Calculated properties

Compound & System & Functional & Remark & Result \\
\hline
aqueous cleavage of the Si-O bond of Si(OH)3-OB(OH)3⁻ (a cluster model of borosilicate glass) by HF with H3PO4 & with 3 extra water molecules treated explicitly, 1 mol L⁻¹ preassembled etchant, via an associative pathway & LC-ωPBE-D3(BJ)/SMD//B3LYP-D4 & this method missed its lab check; in ωB97M-V/SMD it lies below a neighboring minimum, so is no barrier from that side & ΔG‡(TS2, H transfer) measured from the separated reactants at 25 °C 7.5 kJ/mol \\
H2O2-mediated Sn–O bond scission in the SnO2 model cluster Sn(OH)3-OSn(OH)3 in water without cleavage of the etchant's O–O bond & 3 additional explicit water molecules, 1 M etchant, pathway in which the metal first binds the incoming group & LC-ωPBE-D3(BJ)/SMD//B3LYP-D4 & this method missed its lab check; in ωB97M-V/SMD it lies below a neighboring minimum, so is no barrier from that side; includes the metal's uptake of water; the metal may hold too few waters; forms with a further bridge, which can be much lower, were left out & ΔG‡(TS2, H transfer) measured from the separated reactants at 25 °C -74.2 kJ/mol \\
Si-Si scission by HF2⁻(aq) (Si model cluster: SiH2(SiH3)-SiH3) & microsolvated by 6 extra waters, 1 mol/L etchant, associative route & ωB97M-V/C-PCM//B3LYP-D4 & this method missed its lab check; no saddle was found, so a constrained structure stands in for it & TS2 free energy referenced to the infinitely separated reactants (Si–Si bond rupture and H transfer, 25 °C) 109.9 kJ/mol; ΔG(TS3) vs. separated reactants (Si–F formation, H transfer, 25 °C) 112.4 kJ/mol \\
solution-phase oxidation by HO2⁻ of the Ge–Si linkage in GeH2F–SiH3 (a cluster mimicking SiGe, with water as solvent) & explicit solvation by 3 extra waters, 1 molar etchant, oxidation in more than one elementary step & ωB97M-V/SMD//B3LYP-D4 & this method missed its lab check; the vibrations don't confirm a saddle & Gibbs energy of the second transition state relative to the separated reactants (Si-O forms and Ge-O breaks, 25 °C) 17.5 kJ/mol \\
neutral Ge–O bond hydrolysis in Ge(OH)3–OGe(OH)3 (GeO2 cluster model) in water & associative mechanism, in pure water, 6 extra water molecules treated explicitly & PBE0-D3(BJ)/SMD//B3LYP-D4 & this method missed its lab check; in ωB97M-V/SMD it lies below a neighboring minimum, so is no barrier from that side & ΔG‡(TS2, H transfer) measured from the separated reactants at 25 °C 22.4 kJ/mol; Gibbs free energy of TS3 (H transfer) relative to the separated reactants at 25 °C 23.3 kJ/mol \\
the aqueous cleavage of the Si-O bond of Si(OSiH3)2F-OSiH3 (a cluster model of SiO2) by F⁻ & 3 further explicit waters, etchant at 1 mol/L, associative path & ωB97M-V/SMD//B3LYP-D4 & this method missed its lab check; no saddle was found, so a constrained structure stands in for it & Gibbs free energy of TS2 (Si–O bond cleavage) relative to the separated reactants at 25 °C 72.9 kJ/mol \\
reaction of H3PO4 with Hf(OH)3–OHf(OH)3 (model compound for HfO2) that cleaves the Hf–O linkage in aqueous solution & 4 additional explicit water molecules, 1 M etchant, pathway in which the metal first binds the incoming group & ωB97M-V/SMD//B3LYP-D4 & this method missed its lab check; in ωB97M-V/SMD it lies below a neighboring minimum, so is no barrier from that side; includes the metal's uptake of water; the metal may hold too few waters; forms with a further bridge, which can be much lower, were left out & ΔG‡(TS2, H transfer) measured from the separated reactants at 25 °C -133.3 kJ/mol \\
hydrolytic cleavage of the gallium–antimony bond of the GaSb model compound GaCl2(H2O)-SbH2 by H3O⁺ in aqueous acid & 3 more waters included explicitly, 1 mol dm⁻³ etchant, proceeds by hydrolysis & r²SCAN-D4/SMD//B3LYP-D4 & this method missed its lab check; the vibrations don't confirm a saddle; includes the metal's uptake of water; the metal may hold too few waters & Gibbs free energy of TS2 (Ga–Sb bond cleavage) relative to the separated reactants at 25 °C 48.9 kJ/mol \\
Si–N bond cleavage by aqueous HF2⁻ in the silicon nitride cluster model SiF3-NHSiH3 & microsolvated by 2 extra waters, 1 mol/L etchant, associative route & ωB97M-V/SMD//B3LYP-D4 & this method missed its lab check; in ωB97M-V/SMD it lies below a neighboring minimum, so is no barrier from that side & ΔG‡(TS2, H transfer) measured from the separated reactants at 25 °C -8.8 kJ/mol; ΔG(TS3) vs. separated reactants (Si–O formation, H transfer, 25 °C) -5.1 kJ/mol \\
reaction of aqueous HF2⁻ with the Si(OH)3–SbH2 cluster (Sb-doped Si model) breaking the Si–Sb bond & microsolvated by 3 extra waters, 1 mol/L etchant, associative route & LC-ωPBE-D3(BJ)/SMD//B3LYP-D4 & this method missed its lab check; in ωB97M-V/SMD it lies below a neighboring minimum, so is no barrier from that side & Gibbs free energy of TS2 (Si–Sb bond cleavage) relative to the separated reactants at 25 °C 39.5 kJ/mol \\
the aqueous cleavage of the Si-Si bond of SiH2-SiH2 in the ring SiH2(SiH2)5 (a cluster model of amorphous silicon) by HF2⁻ & 3 further explicit waters, etchant at 1 mol/L, associative path & LC-ωPBE-D3(BJ)/SMD//B3LYP-D4 & this method missed its lab check; no saddle was found, so a constrained structure stands in for it & Gibbs energy change from the separated reactants to transition state 2 (Si–Si bond scission) at 25 °C 114.5 kJ/mol \\
rupture of the B–O bond of BF2-OSi(OH)3 (a molecular model of borosilicate glass) by the H2F3⁻ anion in water & microsolvated by 3 extra waters, 1 mol/L etchant, associative route & LC-ωPBE-D3(BJ)/SMD//B3LYP-D4 & this method missed its lab check; in ωB97M-V/SMD it lies below a neighboring minimum, so is no barrier from that side & ΔG‡(TS2, H transfer) measured from the separated reactants at 25 °C -20.5 kJ/mol \\
breaking of the aluminum-nitrogen (Al-N) bond of the AlN model cluster Al(OH)2(H2O)-NHAl(OH)2(H2O) by ethanedioic acid in water & 3 additional explicit water molecules, 1 M etchant, pathway in which the metal first binds the incoming group & r²SCAN-D4/SMD//B3LYP-D4 & this method missed its lab check; no saddle was found, so a constrained structure stands in for it; includes the metal's uptake of water; the metal may hold too few waters; forms with a further bridge, which can be much lower, were left out & ΔG of TS2 vs. separated reactants (Al–O formation, 25 °C) -36.0 kJ/mol \\
the aqueous cleavage of the Si-O bond of Si(SiH3)3-OH (a cluster model of silicon) by acid hydrolysis with H3O⁺ & 3 further explicit waters, etchant at 1 mol/L, associative path & PBE0-D3(BJ)/SMD//B3LYP-D4 & this method missed its lab check; no saddle was found, so a constrained structure stands in for it; probably too high, as the hydronium must stay beside the bond & Gibbs free energy of TS2 (Si–O bond cleavage) relative to the separated reactants at 25 °C 79.9 kJ/mol \\
Si-N bond cleavage in SiF3-N(SiH3)2 (silicon nitride cluster model) by CH3COOH in water & microsolvated by 3 extra waters, 1 mol/L etchant, associative route & r²SCAN-D4/SMD//B3LYP-D4 & this method missed its lab check; in ωB97M-V/SMD it lies below a neighboring minimum, so is no barrier from that side & ΔG‡(TS2, H transfer) measured from the separated reactants at 25 °C 0.6 kJ/mol \\
Si-Si scission by OH⁻(aq) (Si model cluster: Si(SiH3)(OH)2-SiH3) & microsolvated by 4 extra waters, 1 mol/L etchant, associative route & ωB97M-V/SMD//B3LYP-D4 & this method missed its lab check; in ωB97M-V/SMD it lies below a neighboring minimum, so is no barrier from that side & Gibbs energy change from the separated reactants to transition state 2 (Si–Si bond scission) at 25 °C 8.7 kJ/mol \\